First-principles data

compound & case & method & shortest bond of W (at its best place at the wall) [Å] & Bader charge of W (at its best place at the wall) [e] & shortest bond of W (in its preferred domain) [Å] & Bader charge of W (in its preferred domain) [e] \\
\hline
W substituting for Hf at the 180° domain wall on (010) in ferroelectric orthorhombic (Pca2_1) Hf0.5Zr0.5O2 & with the tetragonal pattern kept and the polar layers in register, cations ordered in planes that alternate along c, charge +2, defect at (0, 0, 0) of the non-polar parent's cell, one defect per 53 Å² of wall & r²SCAN+rVV10 & 1.83 & 3.16 & 1.82 & 3.15 \\